First-principles data

Hf-Rh-Ga compound HfRhGa4 [Cmcm, #63]; DFT (r2SCAN); reflectance (λ = 450 nm): 55 %; reflectance (λ = 550 nm): 59 %; reflectance (λ = 633 nm): 58 %; reflectance (λ = 650 nm): 58 %
strontium cerium indium bromide SrCeInBr6 [P-31c, #163]; r2SCAN+U; heat of formation: -1.9 eV atom⁻¹
C12H17OP [P21]; r2SCAN+rVV10; hole mass along the b-axis: 1.9 m₀; m*h,a: 4.7 m₀
Sc-Au-Al compound Sc2Au2Al [P4/mbm, #127]; DFT (r2SCAN); interband part of Im ε(ω) at a photon energy of 3 eV: 9.8; interband part of Im ε(ω) at a photon energy of 5 eV: 6.9
Cs2U2SnTe6 [C2/m]; r2SCAN+rVV10; magnetization M: 0.4 Bohr magnetons per atom
CuRb4Si2O7 [P-1, #2]; r2SCAN+U; mean Bader charge on rubidium atoms: 0.86 e; mean Bader charge on copper atoms: 1.06 e; mean Bader charge on silicon atoms: 3.29 e; mean Bader charge on oxygen atoms: -1.59 e
cesium rubidium chloride CsRbCl6 [P2/m, #10]; r2SCAN+rVV10; principal EFG component Vzz at the Cs site: 4.77 ×10²¹ V/m²; EFG asymmetry parameter η at the Cs site: 0.02; magnitude of the Cs quadrupole coupling constant: 0.396 MHz; position of the highest-frequency peak in the cesium NQR spectrum: 0.085 MHz; principal EFG component Vzz at the Rb site: 2.74 ×10²¹ V/m²; EFG asymmetry parameter η at the Rb site: 0.06
Cr-Co-Pt compound Cr2CoPt8 [C2/m, #12]; DFT (r2SCAN); mean Bader charge on chromium atoms: 1.12 e; mean Bader charge on cobalt atoms: 0.75 e; mean Bader charge on platinum atoms: -0.37 e
CoZrBN [P4/nmm, #129]; DFT (r2SCAN); heat of formation: -1.1 eV atom⁻¹
V-Co-Ir compound VCo2Ir [P4/mmm, #123]; DFT (r2SCAN); volume per atom: 12 A^3/atom
WCrPt6 [P4/mmm]; DFT (r2SCAN); density of states at the Fermi level: 0.62 per eV per atom
BaTl2Sb [P4mm], 121Sb Mössbauer spectrum; r2SCAN+rVV10; Sb isomer shift relative to InSb: -0.09 mm/s; Sb quadrupole interaction eQV_zz: -3.00 mm/s; principal EFG component Vzz at the Sb site: 6.85 ×10²¹ V/m²; EFG asymmetry parameter η at the Sb site: 0.00
rubidium thallium ruthenium chloride Rb2TlRuCl6 [I4/m, #87]; r2SCAN+rVV10; ⟨V_Bader⟩(Rb): 29.9 Å³; ⟨V_Bader⟩(Tl): 28.5 Å³; ⟨V_Bader⟩(Ru): 13.5 Å³; ⟨V_Bader⟩(Cl): 31.2 Å³
lutetium copper oxide LuCu2O4 [I41/a, #88]; DFT (r2SCAN); hole effective mass mh* in the (001) plane: 6.2 m₀; hole mass parallel to the c-axis: 3.3 m₀
Hf-Pt-Zn compound HfPtZn11 [C2/m, #12]; DFT (r2SCAN); maximum ρλ over the transport axes: 18.9 ×10⁻¹⁶ Ω m²
Y-Rh-Zn compound Y4Rh2Zn5 [P2/m, #10]; DFT (r2SCAN); interband part of Im ε(ω) at a photon energy of 3 eV: 8.7; interband part of Im ε(ω) at a photon energy of 5 eV: 6.3
NiPdSn4 [P4/mmm]; DFT (r2SCAN); shear modulus: 29.8 GPa; elastic modulus (E): 80.6 GPa; Poisson's ratio: 0.35; density ρ: 8.28 g/cc; bulk modulus under hydrostatic loading: 91.8 GPa; universal anisotropy index (5G_V/GR + KV/KR − 6): 0.06
nickel manganese vanadium oxide NiMnV4O12 [C2, #5]; r2SCAN+U; B0: 62 GPa
europium silver scandium sulfide EuAgScS3 [C2/m, #12]; DFT (r2SCAN); ⟨V_Bader⟩(Ag): 19.1 Å³; ⟨V_Bader⟩(Eu): 19.5 Å³; ⟨V_Bader⟩(Sc): 10.5 Å³; ⟨V_Bader⟩(S): 25.9 Å³
Y-Pt-Ga compound YPtGa6 [P4/mmm, #123]; DFT (r2SCAN); volume per atom: 18 A^3/atom
C12H10B2N2O2 [P21/c, #14]; r2SCAN+rVV10; magnitude of the O quadrupole coupling constant: 7.91 MHz; position of the highest-frequency peak in the oxygen NQR spectrum: 2.37 MHz; principal EFG component Vzz at the N site: 4.79 ×10²¹ V/m²; EFG asymmetry parameter η at the N site: 0.95; magnitude of the N quadrupole coupling constant: 2.37 MHz; position of the highest-frequency peak in the nitrogen NQR spectrum: 2.34 MHz
Fe4CoLa3Sr2O15 [R3m, #160]; r2SCAN+U; nearest-neighbour bond length d(Fe–O): 1.89 Å; nearest-neighbour bond length d(Co–O): 1.90 Å; nearest-neighbour bond length d(La–O): 2.60 Å; nearest-neighbour bond length d(Sr–O): 2.65 Å
scandium(III) sulfide [R-3c, #167]; DFT (r2SCAN); band gap pressure coefficient: -11.8 meV/GPa; computed change in band gap per unit volumetric strain: 1.04 eV; computed V(∂Eg^dir/∂V): 0.88 eV; bulk modulus under hydrostatic loading: 87.9 GPa
strontium nickel copper germanide Sr2NiCu3Ge4 [P-4m2, #115]; DFT (r2SCAN); Drude plasma frequency: 5.17 eV; RMS Fermi velocity: 6.56 ×10⁵ m/s; product of resistivity and mean free path: 12.9 ×10⁻¹⁶ Ω m²; lowest plasma frequency ωp: 2.71 eV; maximum Drude plasma frequency: 6.03 eV; ρλ product along the best axis: 9.69 ×10⁻¹⁶ Ω m²